DFT results

* ZrSnO₄ in C2, +1% biaxial strain in the (001) plane: LDA (remark: doubtful) harmonic mean of the directional hole effective masses 4.222 m_e
* Al2InGaO6 in R3, +2% biaxial strain in the (0001) plane: PBE (remark: doubtful) harmonic mean of the directional hole effective masses 1.862 m_e
* HfGeSi₄N₈ in R3m, -3% biaxial strain in the (10-10) plane, other dimensions held: LDA harmonic mean of the directional hole effective masses 0.774 m_e, strain energy 38.40 meV per atom, mean in-plane stress (negative in compression) -23.49 GPa
* zinc-blende Si₀.₅Sn₀.₅: rSCAN harmonic mean of the directional hole effective masses 0.106 m_e
* AlNbO4 in Cmmm, +2% biaxial strain in the (001) plane, other dimensions held: rSCAN harmonic mean of the directional hole effective masses 1.794 m_e
* WMo3S8 in P-6m2, +0.5% biaxial strain in the (0001) plane: GFN1-xTB (tight binding) (remark: doubtful: it relaxed to a cell whose proportions differ from the given one's by over 8%) harmonic mean of the directional hole effective masses 0.847 m_e, strain energy 0.539 meV per atom, mean in-plane stress (negative in compression) 0.975 GPa
* CdAgPO4 in Cmcm, -0.5% biaxial strain in the (001) plane: PBE (remark: doubtful) harmonic mean of the directional hole effective masses 1.592 m_e
* KH₂PO₃S in Cm, +0.5% biaxial strain in the (010) plane: PBEsol (remark: doubtful) harmonic mean of the directional hole effective masses 7.739 m_e
* RuFe3C4 in R3, -1.5% biaxial strain in the (11-20) plane: AM05 (remark: doubtful: the gap is so narrow that the bands may be inverted) harmonic mean of the directional hole effective masses 1.977 m_e
* ordered PbZr₀.₅Ti₀.₅O₃ in Pmm2, -2.25% biaxial strain in the (001) plane, other dimensions held: rev-vdW-DF2 (remark: doubtful) harmonic mean of the directional hole effective masses 0.474 m_e
* LiCH3O3 in Pna21, -1.5% biaxial strain in the (001) plane, other dimensions held: PBE+D3(BJ) (remark: doubtful) harmonic mean of the directional hole effective masses 4.973 m_e
* MgGeAs₂ (magnesium germanium arsenide) in Pna2₁: PBEsol harmonic mean of the directional hole effective masses 0.173 m_e